| Compound | Case | Theory | Result |
|---|---|---|---|
| the product complex of the gas-phase protolysis Ni(CH2CHCH2)Cp + CH3CH(CH3)OH → Ni(CH3CH(CH3)O)Cp + CH3CHCH2 | singlet | ωB97X-D3(BJ) | Ni–C separation for the bond that undergoes scission in the reaction 2.05 Å; Ni-C Mayer bond order (bond broken by the reaction) 1.15; H–O separation for the bond that undergoes scission in the reaction 2.48 Å; H-O Mayer bond order (bond broken by the reaction) 0.00; r(Ni–O) for the bond made in the reaction 1.82 Å; nickel-oxygen bond order from Mayer analysis for the bond that the reaction forms 0.79 |
| Ni(CH2CHCH2)2 + HBr → Ni(CH2CHCH2)Br + CH3CHCH2 TS (protolysis, gas phase) | on the S = 0 spin surface | ωB97X-D3(BJ) | length of the breaking Ni–C bond 1.97 Å; Mayer bond order for the Ni-C bond being cleaved 1.66; length of the breaking H–Br bond 1.66 Å; Mayer bond order for the H-Br bond being cleaved 0.52; Ni···Br separation in the nascent bond 2.60 Å; Mayer bond order of the forming Ni-Br bond 0.40 |
| the product complex of the gas-phase protolysis Ni(CH2CHCH2)Cp + PH3 → Ni(CH2CHCH2)(PH2) + CpH | singlet | ωB97X-D3(BJ) | Ni–C separation for the bond that undergoes scission in the reaction 2.06 Å; Ni-C Mayer bond order (bond broken by the reaction) 1.02; H–P separation for the bond that undergoes scission in the reaction 2.60 Å; H-P Mayer bond order (bond broken by the reaction) 0.02; r(Ni–P) for the bond made in the reaction 2.22 Å; nickel-phosphorus bond order from Mayer analysis for the bond that the reaction forms 0.83 |